According to r²SCAN+rVV10, atomic N adsorbed on TiN(111), with a full layer of F in the places of the next N (areal density of adsorbates: 1.08 nm⁻²) (remark: an idealized termination; a bond of the surface opens) has a shortest adsorbate–surface N–Ti distance of 1.74 Å.